With DFT-PBEsol, we obtain for random substitution of aluminum by argon in NiAl in Pm3̄m, no. 221 (2.8 defects per 100 lattice sites, i.e. 6% of the Al sublattice) (remark: many defects may have changed form on relaxing) a typical distance from Ar to the nearest Ar of 4.02 Å, a typical distance from Ar to the nearest Al of 2.86 Å, a typical distance from Ar to the nearest Ni of 2.54 Å, a typical distance from Al to the nearest Al of 2.82 Å, a typical distance from Al to the nearest Ni of 2.43 Å and a typical distance from Ni to the nearest Ni of 2.76 Å.